Simulation summary

- amorphous InGaZnO4 (cooled at 270 K/ps), O atom (neighbours Ga at 1.87 Å (which has 4 O), Zn at 1.94 Å (3 O), In at 2.11 Å (4 O); 2.48 Å from the defect) at an O vacancy holding one H (charge 0; as H on metal; the missing O was bonded to 2 In and 2 Zn; nearest metals Zn at 1.7 Å, Zn at 1.7 Å, In at 2.7 Å, Ga at 3.0 Å and In at 3.2 Å): HSE06 on r²SCAN geometries (remark: a learned potential made the glass; the structure isn't a minimum in HSE06; it may ionize in a larger cell; this form is never the stable one in HSE06) N_s↑ − N_s↓ in the atom's PAW sphere 0.006 electrons, spin-up minus spin-down p occupancy of the atom's PAW sphere 0.066 electrons
- In-Zn-O in the amorphous phase (In:Zn at. ratio 1:3), In atom (neighbours O at 2.04, 2.07, 2.08 and 2.10 Å; nearest metal Zn at 3.10 Å; 2.45 Å from the defect) at an O vacancy (charge +1; the missing O was bonded to 2 In and 2 Zn; nearest metals Zn at 1.8 Å, Zn at 2.3 Å, In at 2.4 Å, In at 2.6 Å and Zn at 2.8 Å): HSE06 on r²SCAN geometries (remark: a learned potential made the glass; it may ionize in a larger cell; this form is never the stable one in HSE06) N_s↑ − N_s↓ in the atom's PAW sphere 0.007 electrons, spin-up minus spin-down p occupancy of the atom's PAW sphere 0.002 electrons, d spin density integrated over the atom's PAW sphere 0.002 electrons
- amorphous multicomponent oxide with In, Ga and Zn cations in a mole ratio of 2:1:2, In atom (neighbours O at 2.14, 2.15, 2.17, 2.24 and 2.27 Å; nearest metal Zn at 3.13 Å; 4.27 Å from the defect) at interstitial H (charge 0; as H on metal; nearest metals Zn at 1.7 Å, Ga at 3.0 Å, Zn at 3.4 Å, In at 3.4 Å and In at 3.5 Å): HSE06 on r²SCAN geometries (remark: a learned potential made the glass; the structure isn't a minimum in HSE06; this form is never the stable one in HSE06) N_s↑ − N_s↓ in the atom's PAW sphere -0.001 electrons, spin-up minus spin-down p occupancy of the atom's PAW sphere 0.000 electrons, d spin density integrated over the atom's PAW sphere 0.001 electrons
- amorphous multicomponent oxide with In, Ga and Zn cations in a mole ratio of 2:3:1, In atom (neighbours O at 2.07, 2.09, 2.09, 2.16 and 2.32 Å; nearest metal Ga at 3.11 Å; 2.13 Å from the defect) at an O vacancy (charge +1; the missing O was bonded to 1 In and 2 Ga; nearest metals Ga at 1.7 Å, In at 2.1 Å, Ga at 2.6 Å, Ga at 2.6 Å and Ga at 3.4 Å): HSE06 on r²SCAN geometries (remark: a learned potential made the glass; this form is never the stable one in HSE06) N_s↑ − N_s↓ in the atom's PAW sphere 0.013 electrons, spin-up minus spin-down p occupancy of the atom's PAW sphere 0.016 electrons, d spin density integrated over the atom's PAW sphere 0.009 electrons